Formula & Case & Functional & Remark & ΔE of reaction with adsorbates at infinite separation [eV] \\
\hline
CH$_2$CHCHCH$_2$(a) → CH$_2$CHCHCH(a) + H(a) on the Ru(10$\bar{1}$1) facet & - & r2SCAN+rVV10//rev-vdW-DF2 & not checked against measurements & -0.40 \\
the reaction BCl2* → BCl* + Cl* on Mo(110) precovered with 23.2 B per nm² & 1.12 nm² cell & rev-vdW-DF2 & not checked against measurements & -0.78 \\